Simulation summary

formula, method, remark, "Sr 3d5/2 core-electron binding energy (CEBE) in the slab interior at ~5 Å depth, referred to vacuum and anchored to one measured line [eV]", "Ti 2p3/2 core-electron binding energy (CEBE) in the slab interior at ~5 Å depth, referred to vacuum and anchored to one measured line [eV]"
"hydroxylated tetragonal SrTiO3(001), SrO-ended, with 3.3 OH that bridge two Sr and 3.3 lattice OH per nm²", r²SCAN ΔSCF on r²SCAN+rVV10 geometries, "its lab check passed, but had no case like this; the real surface's full reconstruction is left out; the surface is metastable, as it has a lower form; its calibration, in a metal, may not carry over", 136.10, 460.37